First-principles data

platinum dialuminide in Fm-3m, no. 225, interstitial sulfur atom, kick-out configuration with S on the Pt site, in equilibrium with 1 bar S2, provided no compound precipitates | PBEsol on rescaled r2SCAN geometries (remark: not checked against measurements; the lowest interstitial has a host atom off its site, which may take a high barrier to reach; in the undisturbed crystal it would dissolve less, bind to vacancies much more strongly and perhaps move faster; beyond the dilute limit, so only a formal value) | common logarithm of the equilibrium S-to-host atom ratio in solid solution at 100 °C 11.0 | common logarithm of the equilibrium S-to-host atom ratio in solid solution at 400 °C 4.3 | common logarithm of the equilibrium S-to-host atom ratio in solid solution at 800 °C 1.3
zinc oxide, substitutional rhodium impurity at the zinc site, charge +2, spin 1/2, about Cs symmetry, nucleus: Zn with 4 O at 1.92 to 2.09 Å, 3.0 Å from the atom with the most spin, mean of 2 alike | HSE (remark: the isotropic part lacks core polarization) | a_iso(⁶⁷Zn) -2.05 MHz | ⁶⁷Zn anisotropic hyperfine constant b (A∥ = a + 2b) 0.14 MHz
(001)-oriented fluorinated monoclinic HfO2 with 7.6 bridging F per nm², recoil ejection of F from the surface, kicked atom F, the highest in the slab, with 2 F-Hf bonds to the surface, launched at 50° to the outward surface normal, azimuth random among open directions, cell area 1.06 nm², 0 K | r²SCAN (remark: not checked against measurements) | energy cost of removing a neutral fluorine atom with all atomic positions fixed 7.33 eV
otherwise H-covered Si(111), reaction F* + H* → HF(g) (recombinative desorption) at two neighbouring top atoms (Si-F and Si-H), 1.15 nm² cell | RPBE//r2SCAN+rVV10 (remark: not checked against measurements) | reaction energy with products at infinite separation 2.96 eV
α-gallium(III) oxide, substitutional nickel impurity at the gallium site, net charge: -1, number of unpaired electrons: 2 | r²SCAN | Ni self-force constant along the softest principal axis 12.8 eV/Å² | intermediate principal value of the onsite force-constant tensor Φii of the nickel atom 15.4 eV/Å² | on-site force constant of Ni along the stiffest direction 15.4 eV/Å²
the transition state for diffusion of H into the Pt(111) surface, the most weakly bound atom of an adsorbed layer of 10.6 H atoms/nm² (5 per cell), with the others left on the surface, between its most stable site on the surface and that up to 2.15 Å deep | rev-vdW-DF2 | perpendicular height of hydrogen measured from the outermost atoms of the clean surface -0.91 angstrom | distance from the hydrogen atom to its nearest platinum neighbor 1.70 angstrom | d(H–H) to the nearest other atom of the adlayer 2.28 angstrom | q_Bader(H) 0.07 e
AlN:Li,Hf (12.5 and 25 cat%, respectively), layered hexagonal structure with the layers fixed flat, fully relaxed, single Al30Hf12Li6N48 SQS | r²SCAN (remark: not checked against measurements) | a-axis length 3.450 angstrom | cell parameter c 4.279 angstrom
HfO2/SiO2 (La-doped) on Si(001), O atom (bonded to 2 Si at 1.66 to 1.67 Å and 1 La at 2.71 Å; 2.5 Å from the defect's centre; at the SiO2/HfO2 interface nearest the channel's upper face) at an O vacancy with added F (charge +1; at the SiO2/HfO2 interface nearest the channel's upper face) in a stack | PBEsol ΔSCF on HSE06 geometries (remark: atoms' shifts narrowly missed their lab check; one small model of the interface; a final state kept from drawing electrons into an empty level) | change in the same atom's O 1s binding energy on introducing the defect 0.80 eV | initial-state component of the O 1s CLS vs. the same atom in the defect-free cell 0.72 eV | final-state contribution to the O 1s core-level shift relative to the same atom without the defect 0.08 eV
a-GaZnO (Ga:Zn = 1:5), O atom (bonded to 4 Zn at 1.96 to 2.13 Å), quenched sample no. 4, free of defects | HSE06 on r2SCAN geometries (remark: such values missed their lab check; a learned potential made the glass) | ¹⁷O C_Q 2.30 MHz
MoO2Br2 adsorbed on (112)-oriented, Si-terminated tetragonal MoSi2 after prior adsorption of 7.3 H atoms/nm², slab cell with a surface area of 1.24 nm² | rev-vdW-DF2 (remark: the surface itself rearranges; the layer rearranges into a higher form than its reference, and a lower one may exist) | net adsorbate charge (Bader partitioning of the electron density) -2.73 e | ΔΦ (after minus before adsorption) 0.18 eV | highest harmonic vibrational frequency of the adsorbate 646 1/cm
aqueous scission of the Si-Si bond in SiH-Si by OH⁻ together with N(CH3)4⁺ at the corner of a 10-atom silicon cage terminated with H, a cluster model of Si (111), 3 additional explicit water molecules, 1 M preassociated etchant, associative pathway | ωB97M-V/SMD//B3LYP-D4 (remark: this method missed its lab check; no saddle was found, so a constrained structure stands in for it) | E_elec of the Si–Si cleavage transition state TS2 relative to the sum of the isolated reactant energies -32.3 kJ/mol
the reaction dmap* + CH3CH2OH* → Hdmap* + CH3CH2O* on Ni(111), Hdmap: 1-dimethylamino-2-propanol, dmap: 1-dimethylamino-2-propoxide | optB88-vdW//rev-vdW-DF2 (remark: not checked against measurements) | ΔE of reaction with adsorbates at infinite separation 0.21 eV
θ-aluminum oxide, migration of the zirconium interstitial, path: the lowest for long-range travel along one line, charge +2 | HSE (remark: a rival form or path lies close; not checked against measurements) | lowest eigenvalue of the saddle-point elastic dipole tensor relative to the orientation-averaged ground state (positive for lattice expansion) -11.5 eV | intermediate principal value of the saddle-point elastic dipole tensor relative to the orientation-averaged ground state (positive = expansive) -6.0 eV | largest eigenvalue of ΔPij = Pij(saddle) − ⟨Pij(ground state)⟩ averaged over orientations (positive for lattice expansion) 10.9 eV
Mg3CdTe4 in P-43m, no. 215, substitutional zirconium impurity at the cadmium site, ordered phase of the alloy, optimal growth conditions for incorporation, chemical potentials of -1.17 eV (Zr) and 0 eV (Cd) relative to their elemental references | r2SCAN+rVV10 with HSE06 band edges (remark: not checked against measurements) | formation energy at the VBM for charge state +2 -0.81 eV | formation energy at the VBM for charge state +1 0.30 eV | formation energy at the VBM for charge state 0 2.25 eV | formation energy at the VBM for charge state -1 5.55 eV | formation energy at the VBM for charge state -2 8.61 eV | formation energy with the Fermi level at midgap 1.68 eV
adsorbate-free MgO(100), one impact of a neutral 50 eV Ar atom, incident along the normal, on a line that passes 0.62 Å from O at the top and 1.48 Å from Mg at the top, slab at 0 K | r2SCAN molecular dynamics (remark: not checked against measurements; one trajectory, not a mean) | reflected Ar kinetic energy 1.47 eV | fraction of incident energy retained by the reflected Ar 2.9 % | outgoing angle of the reflected argon atom with respect to the surface normal 13 ° | scattering angle of reflected Ar relative to the incident direction 167 ° | kinetic energy of the Mg ejected from the front 1.74 eV | exit angle of the Mg ejected from the front (from the normal) 74 degrees
third transition state for cleavage of the Sn–O bond in the SnO2 cluster model Sn(OH)2F-OSn(OH)3 by HF2⁻ in aqueous solution, 3 further explicit waters, etchant at 1 mol/L, a path on which the metal first binds the new group; at this point: Sn-O forms and Sn-O breaks | ωB97M-V/SMD//B3LYP-D4 | bond order (Wiberg) of the Sn–O linkage to the departing fragment 0.19 | net atomic charge of the tin centre from intrinsic atomic orbitals 2.02 e | IAO-derived partial atomic charge on the O being displaced -0.87 e | Wiberg bond index of the forming Sn–O bond 0.18
α-quartz silica in P3_221, no. 154, interstitial hydrogen atom adjacent to a silicon vacancy defect, global-minimum configuration found for each charge state | DD-r2SCAN (remark: the supercell may bias an open shell's anisotropy; depends on the cell's size; not checked against measurements) | linear strain dependence of the formation energy under in-plane biaxial tension on (001), defect charge +1, Fermi level pinned at the valence band edge -73 meV/% | rate of change of the formation energy with uniaxial-stress tensile strain along [100], q = +1, Fermi energy at the valence band edge, lowest value over orientations -103 meV/% | upper limit over orientations of the formation energy vs. tensile strain slope, uniaxial stress along [100], charge +1, Fermi energy at the valence band edge 20 meV/%
bare GaN(10-10), ordered monolayer of the carboxylic acid C12H25NO2 (R-COOH → RCOO* + H*, R = 11-aminoundecyl, H* on a surface anion), 4.06 molecules per nm², 2 per cell | rev-vdW-DF2 (remark: not checked against measurements) | ΔE_rxn per molecule (vs uncoated surface + gas, negative if favourable) -3.98 eV | reaction energy per unit area relative to the uncoated surface and gas-phase molecules (negative = favorable) -16.1 eV/nm²
Ir(MeCp)(chd) adsorbed on Ir(211) precovered with 7.7 CO per nm², 1.82 nm² cell, chd: 1,3-cyclohexadiene | r2SCAN+rVV10//rev-vdW-DF2 (remark: the same calculation in rev-vdW-DF2 missed its lab check on clean surfaces; an adsorbate's ring lies on the surface, and has nearly left its metal; an adsorbed state may be short-lived) | adsorption energy penalty vs. the clean surface (positive = weaker binding) 3.22 eV
pentatitanium trisilicide in P6_3/mcm, no. 193, migration of the gallium interstitial | r²SCAN | magnetic moment of Ga in the lowest-energy state 0 μB | ΔV_rel (ground state) 15.5 Å³ | shortest Ga–Ti interatomic distance in the most stable configuration 2.62 angstrom | shortest Ga–Si interatomic distance in the most stable configuration 3.00 angstrom
a-In–Ga–Zn–O with cation ratio In:Ga:Zn = 3:1:1, In atom (with a share of the trapped electrons; neighbours O at 2.18, 2.19, 2.29 and 2.58 Å; nearest metal Zn at 2.72 Å; 2.22 Å from the defect) at an O vacancy holding one H (charge -1; as H on metal; the missing O was bonded to 2 In and 2 Zn; nearest metals Zn at 1.9 Å, In at 2.2 Å, In at 2.3 Å, Zn at 2.3 Å and Zn at 3.0 Å) | HSE06 on r2SCAN geometries (remark: such values missed their lab check, which had only other elements; a learned potential made the glass; it may ionize in a larger cell; metals trap two of the electrons, and in HSE06 such forms are almost never as stable as charge +1; the sign means little, as η is near 1) | quadrupole coupling constant C_Q of ¹¹⁵In -343 MHz | electric field gradient asymmetry parameter 0.88
oxidation of the Ge–Si bond in the SiGe cluster model Ge(SiH3)F2-SiH3 by HO2⁻ in water, 3 additional explicit water molecules, 1 M etchant, stepwise oxidation | B3LYP-D4/C-PCM (remark: this method missed its lab check; rough, as its top isn't a saddle; ωB97M-V's barriers for Ge and SiGe are far above those from measured etch rates) | ΔG at 25 °C from the lower to the upper of the two points defining the ωB97M-V barrier 46.1 kJ/mol
ZnF2(110) with one added ZnF2 unit, ligand transfer F* + HCl → Cl* + HF, which hands Cl to the added Zn atom (originally bonded to 5 F), 1.65 nm² cell | r2SCAN+rVV10 (remark: the product has a lower form) | zero-point contribution to the reaction energy with reactants and products both at infinite separation 0.03 eV
gallium phosphide, gallium vacancy defect adjacent to a substitutional oxygen impurity at the phosphorus site, charge 0, spin 1, about C3v symmetry, nucleus: Ga with 4 P at 2.36 to 2.37 Å, 4.65 Å from the atom with the most spin, mean of 3 alike | DD-PBE0 on HSE06 geometries (remark: the isotropic part lacks core polarization) | A_iso(⁶⁹Ga) -4.77 MHz | Ga-69 dipolar hyperfine constant A_dip (A∥ = A_iso + 2A_dip) -0.13 MHz